Benchmark for MnU2N3 (Immm)

Density. Calculations give 12.26 g/cm³ with DFT (r2SCAN). Experiment gives 12.587 g/cm³ (from lattice constants).